First-principles data

Compound & Case & Method & Remark & Result \\
\hline
the reaction Si3H8* → SiH3SiH2SiH2* + H* on Si-terminated tetragonal MoSi2(112) precovered with 2.4 (CH3)3CN per nm² & 1.65 nm² cell & rev-vdW-DF2 & not checked against measurements & reaction energy with each species adsorbed separately -0.80 eV \\
WO2F2* → WO2F* + F* on O-precovered, Si-terminated tetragonal WSi2(112) (4.8 O/nm²) & 1.24 nm² surface supercell & rev-vdW-DF2 & this method puts whole depositions too far uphill; the surface itself rearranges & reaction energy with each species adsorbed separately -0.49 eV \\
reaction Pt(CH2CHCH2)2* + O* → Pt(CH2CHCH2)(CH2CCH2)* + OH* on the Pt(111) surface & - & r2SCAN+rVV10//rev-vdW-DF2 & this method puts whole depositions too far uphill & reaction energy with each species adsorbed separately 0.04 eV \\
the reaction Rh(cod)(Cp)* + O* → Rh(cyclo[CCH2CH2CHCHCH2CH2CH])(Cp)* + OH* on Rh(100) & cod: 1,5-cyclooctadiene & RPBE//rev-vdW-DF2 & this method puts whole depositions too far uphill; an adsorbate's ring lies on the surface, and has nearly left its metal & reaction energy with each species adsorbed separately -0.85 eV \\
germanium (100) surface in the 2×1 reconstruction with one hydrogen atom at each end of every dimer & etch step (*Ge)2(*GeH)Ge• + Br2(g) → (*Ge)2(*GeH)GeBr + Br(g) (the dangling bond taking Br from Br2), 1.28 nm² supercell & RPBE//r2SCAN+rVV10 & not checked against measurements; other bonds change too; without the halogen atom's spin-orbit coupling & overall reaction energy (isolated reactants to isolated products) -0.75 eV; relative energy of the adsorbed product state (separated reactants = 0) -1.63 eV \\
surface-fluorinated bixbyite In2O3(111) (F coverage: 3.4 atoms/nm²) & ligand transfer F* + Hacac → acac* + HF, which hands acac to a top In atom (originally bonded to 3 O and 3 F), surface unit cell of 1.78 nm² & r2SCAN+rVV10 & not checked against measurements; the ligand ends on another atom & energy change from the most tightly bound state found to the separated products 1.24 eV \\
amorphous La2Si2O7 & reaction La-O + HBr → La-Br + H-O of one molecule with one La-O bond, at one 2.52 Å bond picked as typical, with the attacked La bonded to 8 O, and the leaving O to 1 Si and 3 La at angles of 96°, 113° and 125° to the bond & r2SCAN on r2SCAN+rVV10 geometries & the same calculation in r2SCAN+rVV10 missed its lab check on reaction energies; a learned potential made the glass; other bonds change too; the search is unsure in glasses with a metal; the molecule falls apart with no barrier; the attacked bond doesn't fully break & ΔrE relative to the infinitely separated molecule and glass, negative if exoergic 1.04 eV \\
reaction Al(iPr-amd)I* → AlI* + iPr-amd* on Al-terminated NiAl(100) & iPr-amd: N,N'-diisopropylacetamidinate & RPBE//rev-vdW-DF2 & this method puts whole depositions too far uphill & reaction energy with each species adsorbed separately -1.16 eV \\
amorphous Ta2O5 with an areal OH density of 4.7 groups/nm² & reaction O-H* + O-AlEt2* → (O)2AlEt* + C2H6 (later ligand exchange; following O-H* + AlEt3 → O-AlEt2* + C2H6; the grafted Al is bonded to one O and one OH of the surface), surface cell area 1.27 nm² & rev-vdW-DF2//r2SCAN+rVV10 & not checked against measurements; one patch of a glass that a learned potential made & energy change of reaction, final state = separated products -0.38 eV; reaction energy to separated products at the most favorable site found -0.84 eV; ΔEr to the adsorbed product state, prior to desorption -0.67 eV; product desorption energy 0.29 eV \\
dissociation of adsorbed SiH2I2 into adsorbed SiHI2 and H on the Br-covered, Si-terminated Mo3Si(110) surface (7.4 Br nm⁻²) & 1.35 nm² surface supercell & rev-vdW-DF2 & not checked against measurements; the layer rearranges into a higher form than its reference, and a lower one may exist; an adsorbed state may be short-lived & reaction energy with each species adsorbed separately 0.65 eV \\
non-crystalline InGaZnO4 & reaction Zn-O + HCl → Zn-Cl + H-O of one molecule with one Zn-O bond, for one 1.92 Å bond chosen for a low-energy transition state, attacked Zn bonded to 4 O, leaving O bonded to 2 Ga and 1 Zn at 122° and 123° to that bond & r2SCAN+rVV10 & this method missed its lab check on reaction energies; a learned potential made the glass; other bonds change too; the search is unsure in glasses with a metal; the molecule falls apart with no barrier; the attacked bond doesn't fully break; the energy may include a settling of the glass & ΔrE relative to the infinitely separated molecule and glass, negative if exoergic -0.53 eV \\
amorphous SiO2 of low density & reaction Si-O + HCl → Si-Cl + H-O of one molecule with one Si-O bond, lowest found in a search over such bonds & r2SCAN+rVV10 & this method missed its lab check on reaction energies; the glass is a bond-switching model & ΔrE relative to the infinitely separated molecule and glass, negative if exoergic -0.27 eV \\
2×1-reconstructed 3C-SiC(001) surface, otherwise fully H-terminated & reaction SiH2(g) → SiH2* (addition to dangling bonds; the Si atom bridges the two sites) at the two atoms of one dimer (bare Si and bare Si), surface cell area 1.52 nm² & r2SCAN+rVV10 & not checked against measurements; a structure isn't fully relaxed & energy change from the separated reactants to the product, at the best site located -4.01 eV \\
Si-rich hydrogenated amorphous silicon nitride (a-SiN:H, 13 at.% H, Si52N56H16 supercell) & reaction Si-H + H2 → Si-H + H2 of one molecule with one Si-H bond, scissile bond 1.48 Å, one site picked for low product energy, Si reaction center bound to 2 H and 2 N, departing H bound to 1 Si & r2SCAN on r2SCAN+rVV10 geometries & the same calculation in r2SCAN+rVV10 missed its lab check on reaction energies; the glass is a bond-switching model; an exchange, so it measures only a rearrangement of the glass & reaction energy (relative to the gas-phase molecule and pristine glass, by-product in the gas phase, negative if exothermic) 0.00 eV \\
the reaction Ru(acac)2(CO)2* + H* → Ru(acac)(CO)2* + Hacac* on Al/Ru-terminated RuAl(110) & Hacac: acetylacetone (enol), acac: acetylacetonate & optB88-vdW//rev-vdW-DF2 & this method puts whole depositions too far uphill & reaction energy with each species adsorbed separately -0.73 eV \\
β-Si3N4(0001) slab capped with 6.0 NH2/nm² and 6.0 NH/nm² & etch step (*N)2(*NH)Sn(NH2) + HCl(g) → (*N)2(*NH)SnCl + NH3(g) (HCl replacing NH2; Sn in place of the reacting Si atom), 1.50 nm² supercell & HSE06-D3(BJ)//r2SCAN+rVV10 & not checked against measurements & overall reaction energy (isolated reactants to isolated products) -1.03 eV; relative energy of the adsorbed product state (separated reactants = 0) -1.10 eV; desorption energy of the gas-phase product 0.07 eV \\
Ta(110) with 3.3×10¹⁴ cm⁻² F adsorbed on the terrace & etch step *TaF + *F → TaF2(g) (the Ta is an adatom, and takes F from the terrace), surface unit cell of 1.23 nm² & r2SCAN+rVV10 & not checked against measurements & reaction energy with the products still adsorbed 0.19 eV; reaction energy with the product kept adsorbed in its lowest-energy geometry found -0.47 eV \\
fluorinated wurtzite ZnO(10-10) with 11.9 F/nm² & ligand transfer F* + Ga(NMe2)3 → NMe2* + GaF(NMe2)2, which hands NMe2 to a top Zn atom (originally bonded to 4 F and 1 O), surface unit cell of 1.34 nm² & rev-vdW-DF2//r2SCAN+rVV10 & not checked against measurements; its electronic state is in doubt; the path was followed in a higher electronic state; the surface is metastable, as it has a lower form & reaction energy with products still adsorbed, relative to the separated reactants -1.28 eV; E_des of the gaseous product 0.49 eV \\
CH3CH2I(a) → C2H5(a) + I(a) on Ru(0001) precovered with 0.6 p-cymene/nm² & 1.59 nm² cell, cymene: p-cymene & optB88-vdW//rev-vdW-DF2 & not checked against measurements & reaction energy with each species adsorbed separately -1.42 eV \\
dissociation of adsorbed CH2CH to adsorbed CH2 and CH on Si-terminated HfSi(210) (lattice constants b < c < a) & - & RPBE//rev-vdW-DF2 & not checked against measurements & reaction energy with each species adsorbed separately 0.12 eV \\
the reaction Al(C2H5)(hfac)* → Al(hfac)* + C2H5* on Al/Cu-terminated θ-CuAl2(101) & hfac: hexafluoroacetylacetonate & rev-vdW-DF2 & this method puts whole depositions too far uphill & reaction energy with each species adsorbed separately 0.54 eV \\
the reaction Ir(CH2CHCH2)(CO)3* + O* → Ir(CH2CHCH)(CO)3* + OH* on Ir(100) & - & r2SCAN+rVV10//rev-vdW-DF2 & this method puts whole depositions too far uphill & reaction energy with each species adsorbed separately -0.58 eV \\
hydroxylated m-HfO2(-111), OH_t = 2.3 nm⁻² and OH_br = 2.3 nm⁻² (t = terminal, br = bridging) & reaction O-H* + SiMe3(NHSiMe3) → O-SiMe3* + SiMe3(NH2) (first ligand exchange), surface cell area 1.31 nm² & HSE06-D3(BJ)//r2SCAN+rVV10 & not checked against measurements; other bonds change too & reaction energy ΔE, separated reactants → separated products -1.00 eV; energy change from separated reactants to products still adsorbed on the surface -2.41 eV; product desorption energy 1.41 eV \\
α-AlF3(01-12) at its sixfold site & ligand transfer F* + Al(CH3)3 → CH3* + AlF(CH3)2, which hands CH3 to a top Al atom (originally bonded to 6 F; already with 1 CH3 in place of as many F), 1.92 nm² cell & r2SCAN+rVV10 & not checked against measurements; the ligand ends on another atom & overall reaction energy, separated reactants to separated products 0.76 eV \\